Computed values

Q: What does HISS give for the (100) surface of CoPdNi (C2/m) (5.3 Å film)?
A: The vacuum work function is 4.22 eV.

Task: estimate the PBEsol result for the (10-10) face of Fe4MoTa (P-3m1) (12.1 Å film) (remark: doubtful).
Answer: γ_surf 3.33 J m⁻²

Q: What does HSE06 give for the (110) face of In2AgSbTe2 (Cmc21) (13.7 Å film)?
A: The nearest-neighbor distance averaged over all atoms is 2.766 Å, the vertical distance between the film's topmost and bottommost nuclei is 12.03 Å and the shortest interatomic distance d_min is 2.714 Å.

Q: What does MACE-MPA-0 (machine-learned potential) give for Cu4ZnHgSn2Se4Te4 (Amm2)?
A: The polycrystalline shear wave velocity is 1.648 km s⁻¹ and the Debye temperature from elastic constants is 182.3 K.

Q: What does HSE06 give for neutral Sr on the In site (site 1 of 3) in SnIn4Ag3Sr2 (P-4m2) (30-atom cell)?
A: The electronic DOS in a window of about ±0.4 eV centered on the Fermi energy is 0.365 states/eV per atom.

Task: estimate the TASK result for a sheet of ZrTiSnS6 (R3) (2 layers) (remark: doubtful: the cells may differ in a second way, such as a distortion that only some of them made, so their differences needn't come from the stated change).
Answer: EA 5.82 eV

Q: What does PBEsol+D3 give for ZnCd5Se3Te3 (P3m1)?
A: The calculated largest gap near E_F is 0.259 eV and the calculated gap between the highest occupied and lowest unoccupied levels is 0.259 eV.

Q: What does PBEsol give for the (001) face of MoGe2O6 (C2/c) (5.3 Å film)?
A: The net magnetization is 0.00 Bohr magnetons per atom.

Q: What does PBEsol give for Au substituting for Ni in NiSi2 (I4/mmm) (under -0.75% of biaxial strain in the (001) plane, 12.5% Au)?
A: The electronic DOS in a window of about ±0.4 eV centered on the Fermi energy is 0.314 states/eV per atom.

Task: estimate the r2SCAN result for Ga substituting for Ge (next to 5 Ni and 4 Pt) in PtNi3Ge2 (P4mm) (25% Ga).
Answer: unit cell dimension a 3.552 Å, c lattice constant 6.123 Å, average nearest-neighbor distance at the 9-coordinate dopant site 2.489 Å and relative change in volume per atom -0.463 %

Task: estimate the r2SCAN result for a neutral K vacancy (next to 6 Bi and 8 K) in K5AuBi2 (R-3m) (32-atom cell).
Answer: average nearest-neighbor outward relaxation at the defect site -0.068 Å and largest displacement of a host atom 0.210 Å

Q: What does HSE06 give for the (11-20) face of Al6CuNiPt2 (P3m1) (4.1 Å film) (remark: doubtful)?
A: The electronic DOS in a window of about ±0.2 eV centered on the Fermi energy is 0.306 states/eV per atom.

Q: What does BEEF-vdW give for the (100) surface of Zn2SnGeAs4 (I-4) (5.7 Å film)?
A: The calculated E_gap is 0.16 eV.

Q: What does PBEsol give for a neutral Ga vacancy (9-fold site) in CoGa5 (I4/mcm) (24-atom cell)?
A: The electronic DOS in a window of about ±0.4 eV centered on the Fermi energy is 0.399 states/eV per atom.

Q: What does r2SCAN give for CaB4 (Pnma)?
A: The calculated density is 2.804 g/cm^3, the nearest-neighbor distance averaged over all atoms is 1.896 Å, the unit cell dimension a is 5.487 Å, the lattice parameter b is 4.384 Å, the c lattice constant is 8.206 Å and the mean nearest-neighbour (NN) distance of calcium for a coordination number of 11 is 2.742 Å.

Task: estimate the PBEsol result for the (101) face of CuMo4Nb5 (P4/mmm) (9.4 Å film).
Answer: electronic DOS in a window of about ±0.2 eV centered on the Fermi energy 1.079 states/eV per atom

Q: What does PBEsol give for the (010) face of InBi2S4Cl (C2/m) (7.8 Å film)?
A: The EA is 4.26 eV.

Q: What does vdW-DF3-opt2 give for a Bi-on-Si substitution (site 1 of 2) in SiSe2 (P21/c) (1 in 8)?
A: The substitution energy E_sub is 1.44 eV.

Q: What does PBEsol+D3(BJ) give for Na2KP (Pmmn) (remark: doubtful: the gap is so narrow that the bands may be inverted)?
A: The m_e* is 0.08 m_e.

Q: What does r²SCAN+rVV10 give for Pt5Cr3 (Cmmm)?
A: The net magnetization is 1.28 Bohr magnetons per atom.

Q: What does PBEsol give for a neutral Cr vacancy defect in 4H-CrBaO3 (40-atom cell, from the pure elements) (remark: not the ground state)?
A: The defect formation enthalpy ΔH_f is 3.62 eV.

Task: estimate the HSE06 result for the (10-10) face of CmCl3 (P63/m) (19.1 Å film).
Answer: VBM depth below vacuum 8.49 eV

Task: estimate the PET-MAD-S 1.6 (machine-learned potential) result for Sn3Ag2SiAs6 (P1).
Answer: incompressibility 55 GPa

Q: What does PBEsol give for the (11-20) face of MoWCr2N4 (P-6m2) (4.2 Å film)?
A: The vacuum work function is 4.24 eV.

Q: What does HSE06 give for the (10-10) face of Bi2GaZr6 (P-62m) (13.3 Å film)?
A: The electronic DOS in a window of about ±0.2 eV centered on the Fermi energy is 0.598 states/eV per atom.

Q: What does r2SCAN give for a (101) surface slab of CaCl2 (about 14 Å thick)?
A: The EA is 1.81 eV.

Task: estimate the r²SCAN+D3(BJ) result for a two-dimensional structure of TiHf3S4Se4 (Cm) (2 layers).
Answer: EA 5.49 eV

Q: What does r²SCAN+SOC give for the neutral Rh self-interstitial in Rh4TiCa2As3 (P-4m2) (30-atom cell, from the pure elements) (remark: doubtful: it includes the strain energy of another functional's geometry)?
A: The defect formation enthalpy ΔH_f is 1.41 eV.

Task: estimate the HSE06 result for Ni2Zr2GeSb (I-42d).
Answer: calculated E_gap 0.00 eV

Task: estimate the HSE06 result for Ga2PtBa (R-3m) (remark: doubtful: it includes the strain energy of another functional's geometry).
Answer: heat of formation -0.75 eV per atom

Q: What does LDA give for a Si-on-Al substitution (site 1 of 2) in Al2Ga3BAs6 (P3m1) (1 in 6) (remark: doubtful: it includes the strain energy of another functional's geometry)?
A: The substitution energy E_sub is 1.54 eV.

Task: estimate the r2SCAN result for a Hf-on-Sc substitution in AgNi2Sc (P4/mmm) (1 in 8).
Answer: electronic DOS in a window of about ±0.4 eV centered on the Fermi energy 0.491 states/eV per atom